Calculations on LaV2Si2C in P4/mmm with LDA yield a lowest ω_opt(Γ) (< 0 if imaginary) of 162.8 cm⁻¹.